DFT results

## AgInSeTe in R3m, (11-20) surface, 6.7 Å film
BEEF-vdW results
ionization potential: 5.36 eV

## Ta2WB6 in No. 166
LDA (VWN) results
density of states within about 0.4 eV of the Fermi level: 0.355 states/eV per atom

## Rh4As4TeSe3 in No. 146
DFT-r2SCAN results
hole mass (harmonic mean over directions): 0.368 m_e
shear modulus (Hill average): 88.47 GPa
Young's modulus (Hill average): 218.7 GPa
energy of mixing from RhAsTe and RhAsSe in the P213 structure: 19.04 meV/atom
Poisson's ratio (Hill average): 0.236
longitudinal speed of sound in a polycrystal: 5.611 km/s

## MgBiO3 in R3, Lu substituting for Mg (site 2 of 2), 1 in 8
DFT-HSE06 results
substitution energy: -2.02 eV

## MgGa2SnN4 in No. 6, carbon on the nitrogen site (CN) (next to 3 Ga and 1 Mg), 1 in 16
DFT-HSE06 results
calculated widest gap near the Fermi level: 1.753 eV
calculated gap between filled and empty levels: 1.753 eV
net spin moment of the cell: 1 μB
largest spin moment on one atom: 0.510 μB

## VHfTaC3 in No. 156, neutral tantalum-on-vanadium antisite defect (Ta(V)), 24-atom cell, from the pure elements
DFT-r2SCAN results
formation energy: -0.43 eV

## Li4YLu3Pt4Ge4 in No. 215
DFT-PBEsol results
formation energy: -0.86 eV/atom

## YGe2TaO8 in No. 82, neutral tantalum-on-germanium antisite defect (TaGe) (site 1 of 2), 24-atom cell, from the pure elements
MACE-MPA-0+D3(BJ) (machine-learned potential) results
formation energy: -3.71 eV

## CaYAgS3(001) surface in No. 11, 8.8 Å film
HLE17 results
calculated band gap: 2.05 eV

## Sb3Te2(10-11) surface in No. 166, 10.9 Å film
vdW-DF-C09 results
density of states within about 0.2 eV of the Fermi level: 0.342 states/eV per atom

## Cu4MnTe4(001) surface in No. 121, 11.8 Å film
DFT-r2SCAN results
magnetic moment: 0.38 μB/atom

## ScPd2Cu in I4/mmm, (100) surface, 8.0 Å film
DFT-r2SCAN results
work function: 3.96 eV

## L12 Pt3Al, palladium on the aluminum site (PdAl), 12.5% Pd
DFT-PBEsol results
density of states within about 0.4 eV of the Fermi level: 0.743 states/eV per atom

## Mo20B11C in No. 21
DFT-HSE06 results
density of states within about 0.4 eV of the Fermi level: 0.431 states/eV per atom

## Mg4Au5Cu in No. 123, cadmium on the magnesium site (CdMg) (8-fold site), 1 in 16
DFT-r2SCAN results
density of states within about 0.4 eV of the Fermi level: 0.258 states/eV per atom

## Ca4H2F2Br3Cl in No. 42
r2SCAN+D3(BJ) results
volume: 18.9 Å³/atom

## Hg2Zn3CdS2Se4 in No. 1
DFT (LDA) results
remark: doubtful: the gap is so narrow that the bands may be inverted
hole mass (harmonic mean over directions): 0.096 m_e

## Ba5SnS6 in No. 12, neutral barium self-interstitial (Ba(i)), 36-atom cell, from the pure elements
SCAN+rVV10 results
remark: doubtful: it includes the strain energy of another functional's geometry
formation energy: -0.68 eV

## MgY3Ir3Zn2 in Amm2, (010) surface, 18.3 Å film
r2SCAN+SOC results
density of states within about 0.2 eV of the Fermi level: 0.425 states/eV per atom

## Sc4O in No. 221, neutral oxygen self-interstitial (O(i)), 35-atom cell
DFT-HSE06 results
density of states within about 0.4 eV of the Fermi level: 1.008 states/eV per atom

## Sc2TaNbO8 in Cm
SevenNet-l3i5+D3(BJ) (machine-learned potential) results
bulk modulus: 161 GPa

## MgPd2As(001) surface in No. 62, 8.4 Å film
DFT-HSE06 results
remark: doubtful: it includes the strain energy of another functional's geometry
surface energy: 1.02 J/m2

## Zr10IrSb5 in No. 5, neutral iridium-on-zirconium antisite defect (IrZr) (15-fold site), 32-atom cell
DFT-r2SCAN results
mean outward shift of the defect site's first shell of neighbours: -0.021 Å
largest shift of a host atom: 0.203 Å

## Nb2MoAl9 in No. 12, gallium on the aluminum site (GaAl) (site 5 of 5), 1 in 27
DFT-r2SCAN results
remark: doubtful: the cells may differ in a second way, such as a distortion that only some of them made, so their differences needn't come from the stated change
lattice constant a: 9.299 Å
lattice constant b: 3.854 Å
lattice constant c: 11.34 Å
mean distance from the doped site to its 12 nearest neighbours: 2.814 Å
change in volume per atom: -0.126 %